Computed values

| formula | case | method | force pulling the SiF2 fragment back toward the surface at 13.3 fs [eV/Å] | force pulling the SiF2 fragment back toward the surface at 28.3 fs [eV/Å] | force pulling the SiF2 fragment back toward the surface at 47.8 fs [eV/Å] | force pulling the SiF2 fragment back toward the surface at 83.8 fs [eV/Å] | force pulling the SiF2 fragment back toward the surface at 155.8 fs [eV/Å] | force pulling the SiF2 fragment back toward the surface at 220.3 fs [eV/Å] |
|---|---|---|---|---|---|---|---|---|
| surface obtained by adding 5.1 HF units per nm² to clean Si(100) with p(2×2) dimer buckling | recoil ejection of SiF2 from the surface, kick along the outward normal to the group SiF2 as a whole, which has 2 Si-Si bonds to the surface and whose Si lies 1.37 Å below the highest atom, 1.18 nm² cell at 0 K, one trajectory after a recoil of 5.607 eV | r2SCAN molecular dynamics | 2.83 | 3.35 | 3.21 | 1.04 | -0.13 | -0.01 |